DFT results

Ge2N2O (Cmc21), Re substituting for Ge, 12.5% Re by hybrid DFT (HSE06) → calculated maximum gap around the Fermi energy 2.079 eV, calculated E_LUMO − E_HOMO 1.752 eV, net spin magnetic moment per cell 1 μB, largest local magnetic moment (spin contribution) 0.458 μB
ordered Hf0.5Zr0.5SeTe (Pm) by r2SCAN+D3(BJ) → lattice constant a 6.709 Å, b-axis length 3.880 Å, c 13.08 Å
IrRu3O8 (R-3) by DFT-PBEsol (remark: doubtful: the average over energy may be far from the value at the Fermi level itself, and can even change the other way) → N(E) within ~0.4 eV of E_F 0.487 states/eV per atom
Mg3Ti5BiO15 (P1), dopants close together by DFT (r2SCAN) → calculated maximum gap around the Fermi energy 1.369 eV, calculated E_LUMO − E_HOMO 1.369 eV
ordered W0.4Mo0.6S1.2Se0.8 (Cm), neutral tungsten vacancy (V_W) (next to 3 S and 3 Se), 30-atom supercell, referenced to the pure elements by DFT (LDA) (remark: doubtful: it includes the strain energy of another functional's geometry) → energy of formation 5.91 eV
Hf2S (P63/mmc), tellurium-for-sulfur substitution (Te_S), substituted fraction x = 1/8 by MACE-MPA-0 (machine-learned potential) → substitution energy 2.27 eV
rocksalt TiC, germanium-for-titanium substitution (Ge_Ti), substituted fraction x = 1/16 by hybrid DFT (HSE06) → substitution energy 6.35 eV
Ti2As, film with its surfaces parallel to the (001) planes, t ≈ 14 Å, outermost Ti atoms replaced with Zr by DFT (r2SCAN) → N(E) within ~0.2 eV of E_F 0.893 states/eV per atom